First-principles data

GGA-PBE run on 6R-CaSi2 (R-3m), (11-20) surface, 5.8 Å film finished: average distance from each atom to its closest neighbor = 2.569 Å, slab thickness between the outermost nuclei = 4.311 Å, separation of the closest pair of atoms = 2.350 Å
PBE+D3(BJ) run on Hf3ZrSe7Te (Cm, no. 8), nanosheet, 1-layer finished: average distance from each atom to its closest neighbor = 2.685 Å, thickness excluding van der Waals radii = 3.513 Å, a-axis length = 3.746 Å, lattice constant b = 13.02 Å
GGA-PBE run on pyrite-type GeO2, (001) face, 4.8 Å thick film finished: average distance from each atom to its closest neighbor = 1.845 Å, slab thickness between the outermost nuclei = 3.910 Å, separation of the closest pair of atoms = 1.796 Å
GGA-PBEsol run on W3Ni (Pm-3m, no. 221), (111) face, 6.7 Å thick film finished: average distance from each atom to its closest neighbor = 2.675 Å, slab thickness between the outermost nuclei = 4.353 Å, separation of the closest pair of atoms = 2.666 Å
GGA-PBEsol run on Ti3NbCN3 (R3m), (11-20) surface, 4.5 Å film finished: average distance from each atom to its closest neighbor = 2.053 Å, slab thickness between the outermost nuclei = 3.189 Å, separation of the closest pair of atoms = 2.000 Å
rVV10 run on TiGaCl6 (R3, no. 146), nanosheet, 1-layer finished: average distance from each atom to its closest neighbor = 2.420 Å, thickness excluding van der Waals radii = 2.754 Å, a-axis length = 6.221 Å
GGA-PBE run on Sr2HfZrO6 (I4/m, no. 87), (100) face, 5.8 Å thick film finished: average distance from each atom to its closest neighbor = 2.098 Å, slab thickness between the outermost nuclei = 4.805 Å, separation of the closest pair of atoms = 1.928 Å
GGA-PBE run on beta-Ge3N4 (P63/m, no. 176), (0001) face, 4.7 Å thick film finished: average distance from each atom to its closest neighbor = 1.800 Å, slab thickness between the outermost nuclei = 3.825 Å, separation of the closest pair of atoms = 1.743 Å
GGA-PBE run on δ-Ni2Si, (100) face, 7.5 Å thick film finished: average distance from each atom to its closest neighbor = 2.312 Å, slab thickness between the outermost nuclei = 6.651 Å, separation of the closest pair of atoms = 2.270 Å
GGA-PBEsol run on RuCo3Ni2 (Pmmm, no. 47), (110) face, 4.1 Å thick film finished: average distance from each atom to its closest neighbor = 2.389 Å, slab thickness between the outermost nuclei = 2.064 Å, separation of the closest pair of atoms = 2.348 Å
GGA-PBEsol run on α-GeTe, (11-20) face, 4.2 Å thick film finished: average distance from each atom to its closest neighbor = 2.756 Å, slab thickness between the outermost nuclei = 2.226 Å, separation of the closest pair of atoms = 2.756 Å
GGA-PBEsol run on rutile SnO2 (P42/mnm), (100) surface, 11.9 Å film finished: average distance from each atom to its closest neighbor = 2.045 Å, slab thickness between the outermost nuclei = 11.70 Å, separation of the closest pair of atoms = 2.013 Å
GGA-PBEsol run on ordered Cd0.75Zn0.25Te (Cm, no. 8), (010) face, 11.3 Å thick film finished: average distance from each atom to its closest neighbor = 2.688 Å, slab thickness between the outermost nuclei = 9.608 Å, separation of the closest pair of atoms = 2.561 Å
GGA-PBEsol run on Nd2CuO4 (I4/mmm), (100) surface, 5.8 Å film finished: average distance from each atom to its closest neighbor = 2.101 Å, slab thickness between the outermost nuclei = 3.881 Å, separation of the closest pair of atoms = 1.923 Å
GGA-PBE run on NiBi2 (C2/m, no. 12), (001) face, 16.4 Å thick film finished: average distance from each atom to its closest neighbor = 2.674 Å, slab thickness between the outermost nuclei = 14.22 Å, separation of the closest pair of atoms = 2.573 Å
GGA-PBE run on gamma-TeO2 (P212121, no. 19), (001) face, 13.2 Å thick film finished: average distance from each atom to its closest neighbor = 1.889 Å, slab thickness between the outermost nuclei = 12.97 Å, separation of the closest pair of atoms = 1.815 Å
GGA-PBE run on AgCuZn2 (P4/mmm, no. 123), (110) face, 6.4 Å thick film finished: average distance from each atom to its closest neighbor = 2.603 Å, slab thickness between the outermost nuclei = 4.382 Å, separation of the closest pair of atoms = 2.517 Å
GGA-PBE run on WGeSi (I4mm, no. 107), (110) face, 9.3 Å thick film finished: average distance from each atom to its closest neighbor = 2.559 Å, slab thickness between the outermost nuclei = 7.400 Å, separation of the closest pair of atoms = 2.507 Å
GGA-PBEsol run on L21 ScCu2In, (110) face, 8.9 Å thick film finished: average distance from each atom to its closest neighbor = 2.697 Å, slab thickness between the outermost nuclei = 6.971 Å, separation of the closest pair of atoms = 2.692 Å
GGA-PBE run on WC-type VN (P-6m2), (11-20) surface, 8.2 Å film finished: average distance from each atom to its closest neighbor = 1.996 Å, slab thickness between the outermost nuclei = 6.656 Å, separation of the closest pair of atoms = 1.903 Å
GGA-PBEsol run on ZrTi4N5 (C2/m), (100) surface, 8.8 Å film finished: average distance from each atom to its closest neighbor = 1.994 Å, slab thickness between the outermost nuclei = 7.549 Å, separation of the closest pair of atoms = 1.887 Å
DFT-LDA run on ordered Hf0.5Ti0.5O2 (P-421m, no. 113), (100) face, 7.0 Å thick film finished: average distance from each atom to its closest neighbor = 1.895 Å, slab thickness between the outermost nuclei = 6.639 Å, separation of the closest pair of atoms = 1.802 Å
GGA-PBE run on NiFe (P4/nmm, no. 129), (110) face, 3.5 Å thick film finished: average distance from each atom to its closest neighbor = 2.423 Å, slab thickness between the outermost nuclei = 1.713 Å, separation of the closest pair of atoms = 2.397 Å
GGA-PBEsol run on hcp Pd, (0001) face, 13.7 Å thick film finished: average distance from each atom to its closest neighbor = 2.719 Å, slab thickness between the outermost nuclei = 11.37 Å, separation of the closest pair of atoms = 2.719 Å
GGA-PBE run on 1T-NiTe2, (11-20) face, 7.7 Å thick film finished: average distance from each atom to its closest neighbor = 2.503 Å, slab thickness between the outermost nuclei = 6.014 Å, separation of the closest pair of atoms = 2.489 Å
PBE+D3(BJ) run on NbMoS4 (Cm, no. 8), nanosheet, 2 layers thick finished: average distance from each atom to its closest neighbor = 2.424 Å, thickness excluding van der Waals radii = 9.082 Å, mean interlayer d-spacing = 5.904 Å
GGA-PBEsol run on trigonal Te (P3121, no. 152), (0001) face, 9.9 Å thick film finished: average distance from each atom to its closest neighbor = 2.797 Å, slab thickness between the outermost nuclei = 7.291 Å, separation of the closest pair of atoms = 2.723 Å
rev-vdW-DF2 run on WO2F2 (Cmcm), sheet, 2 layers finished: average distance from each atom to its closest neighbor = 1.822 Å, thickness excluding van der Waals radii = 8.085 Å, mean interlayer d-spacing = 4.396 Å
GGA-PBE run on In2Sb2SeTe5 (Cm, no. 8), (010) face, 6.4 Å thick film finished: average distance from each atom to its closest neighbor = 2.754 Å, slab thickness between the outermost nuclei = 4.967 Å, separation of the closest pair of atoms = 2.492 Å
GGA-PBEsol run on MgBi (P-6m2, no. 187), (11-20) face, 5.5 Å thick film finished: average distance from each atom to its closest neighbor = 3.012 Å, slab thickness between the outermost nuclei = 3.142 Å, separation of the closest pair of atoms = 2.989 Å
GGA-PBEsol run on AuFeTe2 (P-3m1, no. 164), (10-10) face, 7.2 Å thick film (remark: doubtful) finished: average distance from each atom to its closest neighbor = 2.597 Å, slab thickness between the outermost nuclei = 5.773 Å, separation of the closest pair of atoms = 2.518 Å
r2SCAN meta-GGA run on SrGe2 (P-3m1), (11-20) surface, 10.3 Å film finished: average distance from each atom to its closest neighbor = 2.763 Å, slab thickness between the outermost nuclei = 8.613 Å, separation of the closest pair of atoms = 2.474 Å